| Compound | System | Method | Remark | Mean O 1s binding energy shift in the initial-state approximation, relative to the same atoms without the defect [eV] |
|---|---|---|---|---|
| non-crystalline InGaZnO$_4$ formed by cooling at 270 kelvin per picosecond | 12 O atoms (those within 4 Å of the defect) at interstitial H (charge -1; as H on metal; nearest metals Ga at 1.6 Å, Ga at 2.0 Å, In at 2.6 Å, Zn at 3.5 Å and Zn at 3.5 Å) | DFT-r2SCAN | not checked against measurements; a learned potential made the glass; usually not the lowest form at this charge; without the cell's charged background, about 0.2 eV higher per unit of positive charge | -0.14 |